Simulation summary

compound & space group & functional & avg. NN distance at the As site (2 neighbors) [Å] \\
\hline
H$_{2}$TeAsF$_{5}$ & P2$_{1}$ & r2SCAN+D3(BJ) & 1.514 \\
rubidium sodium gold arsenide (Rb$_{3}$NaAu$_{2}$As$_{2}$) & Pm & HSE06 & 2.500 \\